First-principles data

## clean (001) face of TiSi₂ in the C54 structure, surface Si atom (bonded to 4 Ti and 3 Si, and to Ge of the adsorbate; 0.1 Å below the adsorbate-free surface's top heavy atom; one of 2 alike) beside intact adsorbed GeH4, θ = 0.64 nm⁻²
r2SCAN+rVV10 results
remark: the thin slab distorts; the surface is metastable, as it has a lower form; partly dissociated, with a bond stretched by over 18%; at best metastable, as a reacted form is lower
shortest bond length Si-Ti: 2.48 Å
longest bond length Si-Ti: 2.82 Å
shortest bond length Si-Si: 2.53 Å
longest bond length Si-Si: 2.58 Å
bond length Si-Ge (to the adsorbate): 2.68 Å